First-principles data

monoclinic H$_8$NC$_3$Cl (space group P2$_1$/c) was studied in DFT (r2SCAN), where its ε$_s$ equals 4.1.

trigonal Re2 S4 Se2 V1 (space group P3m1) was studied in rMGGAC (remark: doubtful), where its computed electronic band gap equals 0.00 eV.

hexagonal Co1 In1 Sc3 (space group P6$_3$/mmc) was studied in WC (remark: doubtful: it includes the strain energy of another functional's geometry), where its formation energy from the elements equals -0.37 eV/atom.

Within DFT (r2SCAN), tetragonal Mn3 O2 Sb2 Sr2 (space group I4/mmm) (spin polarization neglected) is found to have an electronic DOS in a window of about ±0.4 eV centered on the Fermi energy of 1.034 states/eV per atom and an energy relative to the FM-initialized state of 1798 meV per Mn atom.

Within r²SCAN+D3(BJ), monoclinic C$_2$H$_8$CdI$_2$N$_4$S$_2$ (space group P2$_1$/c) is found to have a hole effective mass m$_h$* harmonically averaged over directions of 1.306 m0.

rhombohedral Al4 Br6 C1 O1 (space group R3m) was studied in rVV10, where its hole effective mass m$_h$* harmonically averaged over directions equals 1.236 m0.

La2NiO4 (space group I4/mmm) was studied in r²SCAN+rVV10, where its highest spin moment of any atom equals 1.538 μ_B. In experiments on La2NiO4 (phase not stated), the ordered moment is 1.68 μB (for Ni, neutron diffraction).

Within rVV10, monoclinic C$_{18}$H$_8$N$_4$O$_2$ (space group P2$_1$/c) (pressure: 4 GPa) (remark: without LO-TO splitting) is found to have a highest-frequency Γ mode without LO–TO splitting of 3176 cm-1.

Nb5Mn3 (space group P4/mmm) was studied in DFT (PBEsol), where its ρ equals 8.799 g cm⁻³, its mean nearest-neighbour distance equals 2.633 Å, its cell parameter a equals 3.066 Å, its c equals 12.63 Å and its average distance from the Nb site to its first coordination shell equals 2.806 Å.

Within DFT (PBEsol), tetragonal Pt1 S1 (space group P4$_2$/m) is found to have a formation energy from the elements of -0.46 eV/atom. Experiment gives Pt1 S1 (cooperite, P42/mmc) a formation enthalpy of -81.6 kJ/mol, or -0.423 eV/atom.

Within DFT (r2SCAN), orthorhombic Al1 Ga1 Pt2 Rh1 (space group Cmmm) (under biaxial strain of +2.4% in the (100) plane) (remark: doubtful) is found to have an energy relative to the unstrained structure of 15.16 meV/atom.

trigonal ordered NbS$_{0.5}$Se$_{0.5}$Te (space group P3m1) was studied in r²SCAN+rVV10, where its ρ equals 6.380 g cm⁻³, its mean nearest-neighbour distance equals 2.663 Å, its cell parameter a equals 3.524 Å, its c equals 13.36 Å and its Nb-site bond length averaged over the 6 nearest neighbours equals 2.675 Å.